hybrid DFT (HSE06) predicts that N on O's site in InNbO4 (C2/m) (site 4i at 0.25 0 0.65) has a (+3/+2) level relative to the valence band maximum of 0.84 eV and a (+3/+2) level's depth below the conduction band minimum of 4.22 eV.
DFT (r2SCAN) predicts that MgCu₂O₃ (001) (Pmmn) (Mg-terminated, with O and 2 Cu beneath) has an outward shift δz of outer Mg atoms with respect to mid-slab of -0.27 angstrom.
DFT (r2SCAN) predicts that a randomly substituted solid solution of GdAl₀.₈₇₅Sc₀.₁₂₅O₃ (Pnma) has an average sphere-integrated spin moment magnitude per Gd atom of 6.86 μB.
DFT (r2SCAN) gives gadolinium molybdate (Gd₂Mo₃O₁₂) (Pba2) an E_hull of 9 meV per atom, a crystal binding energy relative to isolated atoms of 6.16 eV/atom and a calculated density of 4.53 g/cm^3. When Gd2Mo3O12 (phase not stated) is measured, the density is 4.58 g/cm³ (single crystal).
DFT (r2SCAN) gives PdIrB (010) (Fdd2) (B-terminated, with IrPd beneath) an outward shift δz of outer B atoms with respect to mid-slab of -0.61 angstrom.
DFT (r2SCAN) gives a randomly substituted solid solution of Si₂.₆₁₁Te₀.₃₈₉N₄ (P6₃/m) (remark: The cell didn't keep the structure that is given, since its atoms moved up to 1.3 Å from their sites, so its values are those of a distorted form) a ΔH_mix of 132.3 meV per atom, a ΔH_mix/[x(1 − x)] of 2.735 eV per shared site, a calculated density of 3.86 g/cm^3 and an excess volume relative to Vegard's law of -1.5 %.
hybrid DFT (HSE06) gives Ti on V's site in β-AgVO3 (Cm) (site 2a at 0.42 0 0.64) a (+1/0) level relative to the valence band maximum of 0.23 eV, a donor ionization energy (+1/0) of 2.63 eV, an acceptor ionization energy (0/-1) of 0.71 eV and a (0/-1) level's depth below the conduction band minimum of 2.14 eV.
DFT (r2SCAN) predicts that SnRhCuS₄ (011) (Imma) (terminated by a half layer of Sn, with Cu beneath) has an E_surf of 0.57 J m-2.
DFT (r2SCAN) predicts that a neutral Li monovacancy (VLi) in PdLi₂ (P6/mmm) (μ_Li at the Li-rich limit) (remark: Another defect let the crystal relax to a form that is 4 meV per atom lower, so the crystal may be unstable, though in a metal so small a gain may come from the sampling of k-points) has a ΔEf of 0.20 eV.
r2SCAN+rVV10 predicts that the (10-2) surface of MoSbOF9 (P21/c) (ending in F over F) has an outward shift δz of outer F atoms with respect to mid-slab of 0.01 angstrom.
r2SCAN+rVV10 with HSE06 band edges gives Fe substituting for Ge (FeGe) in Ba₂GeS₄ (Pnma) (remark: The perfect crystal gains by a distortion that a defect or a carrier set off in another calculation, so it is probably unstable at 0 K, and these numbers are for the undistorted form) a zero-phonon energy for electron capture at a centre of charge 0 of 2.17 eV, a structural relaxation energy after a defect of charge 0 captures an electron of 0.53 eV, an average phonon energy for electron capture in charge state 0 of 36 meV, a S (Huang–Rhys, lower bound) for e⁻ capture at q = 0 of 14.8, a classical activation energy for non-radiative electron capture by a centre of charge 0 of 1.26 eV and a peak photon energy emitted if electron capture by the 0 charge state is radiative of 1.64 eV.
r2SCAN with HSE06 band edges predicts that vanadium substituting for Zr in ZrBaN₂ (P4/nmm) (remark: further charges may be stable) has a number of unpaired spins in charge state +1 of 0.00 and a number of unpaired spins in charge state 0 of 1.